Sn7Ge3 (space group #4) by r²SCAN -> total magnetic moment per atom 0.00 μB/atom
LiNiPO4 (space group Pnma) by HSE -> total magnetic moment per atom 0.00 μB/atom
Ga3InTe8Cl12 (space group #155) by r²SCAN+rVV10 -> total magnetic moment per atom 0.00 μB/atom
Zn2CuCoMgAs3 (space group #12) by r²SCAN+rVV10 -> total magnetic moment per atom 0.00 μB/atom
ZnVN2 (space group I-42d) by r²SCAN -> total magnetic moment per atom 0.25 μB/atom
Co9H5 (space group #139) by r²SCAN -> total magnetic moment per atom 0.99 μB/atom
IrGe (space group #62) by r²SCAN -> total magnetic moment per atom 0.00 μB/atom
Sn3TiSb5 (space group #218) by GGA-PBEsol -> total magnetic moment per atom 0.00 μB/atom
AgTi5Ca (space group #12) by r²SCAN -> total magnetic moment per atom 0.00 μB/atom
Ni2S3 (space group Pmn21) by r²SCAN+rVV10 -> total magnetic moment per atom 0.00 μB/atom
In3Mg2Ba3 (space group #63) by r²SCAN (remark: the magnetic order is undecided) -> total magnetic moment per atom 0.08 μB/atom
AgPt3O (space group #147) by r²SCAN (remark: the magnetic order is undecided) -> total magnetic moment per atom 0.07 μB/atom
Sr2C (space group #123) by r²SCAN -> total magnetic moment per atom 0.17 μB/atom
Co4Fe5Ge (space group #166) by r²SCAN -> total magnetic moment per atom 2.00 μB/atom
ScAuTe3 (space group #11) by r²SCAN+rVV10 -> total magnetic moment per atom 0.00 μB/atom
Ir5CaSi3 (space group #11) by r²SCAN -> total magnetic moment per atom 0.00 μB/atom